When the alpha-aluminum hydride (11-20) surface (thickness t = 11.0 Å) is calculated with PBEsol, the ionization potential is 6.5 eV.